First-principles data

Al1 In1 N4 Sc2 in No. 10 (-1.5% biaxial strain in the (001) plane) was studied in LDA, where its longest distance from Al to its first shell of neighbours equals 2.137 Å and its strain normal to the (001) plane equals 0.716 %.
Within LDA, Ir1 O4 Ti1 in No. 14 (-1.5% uniaxial strain along [001]) is found to have a density of states within about 0.4 eV of the Fermi level of 0.379 states/eV per atom.
Ge3 Pd1 Pt3 Si1 in No. 6 was studied in r2SCAN, where its shortest distance from Ge to its first shell of neighbours equals 2.474 Å and its longest distance from Ge to its first shell of neighbours equals 3.017 Å.
Within PBE, Mg1 O2 Zn1 in No. 156 (remark: without LO-TO splitting) is found to have a highest zone-center phonon of 584 cm⁻¹.
Within GW (G₀W₀@PBE), Al2 As1 P1 in No. 31 (-0.8% biaxial strain in the (001) plane) is found to have a calculated smallest direct gap of 2.442 eV.
Al1 In1 N5 Sc3 in No. 160 was studied in r2SCAN+rVV10, where its volume equals 10.9 Å³ per atom.
Mn3 Ni1 Zn4 in No. 65 was studied in PBEsol, where its magnetic moment equals 1.12 μB per atom.
half-Heusler LiAlGe was studied in MACE-MPA-0 (machine-learned potential), where its bulk modulus equals 57 GPa.